When BeB2 (space group F-43m) is calculated with r2SCAN, the shear modulus is 230.2 GPa and the Young's modulus E is 513 GPa. Experiment gives BeB2 (P6/mmm) a shear modulus of 154 GPa (ceramic, contains a small amount of Be2B, sample density 2.25 g/cm3). We ran r2SCAN on Al2 B2 Cu1 Mn2 Mo2 (space group Cmmm) and found that its shear modulus is 110 GPa and its Young's modulus E is 270 GPa. When Mn3 Si1 Ti2 (space group P63/mmc) is calculated with r2SCAN, the shear modulus is 105 GPa and the Young's modulus E is 237 GPa. When Re6Mn23 (space group Fmm2) is calculated with r2SCAN, the shear modulus is 79 GPa and the Young's modulus E is 192 GPa.